crystal, system, theory, remark, kB T² d ln k/dT for the reaction from the adsorbed state at 250 °C [eV], log10 of the frequency factor for reaction of the adsorbed molecule in s⁻¹ at 250 °C, "log10 k_fwd (k_fwd in s⁻¹, adsorbed reactant) at 250 °C", log10 of the reverse rate constant in s⁻¹ at 250 °C, log10 of the reaction probability at 250 °C
amorphous SiO2 surface with an OH density of 4.1 nm⁻², "reaction O-H* + Si3H8 → O-SiH(SiH3)2* + H2, 1.45 nm² cell, gas at 10 Pa", transition-state theory on r²SCAN+rVV10, this method missed its lab check on sticking probabilities; one patch of a glass that a learned potential made; the slab has a lower form, 1.46, 11.8, -2.3, -9.5, -14.3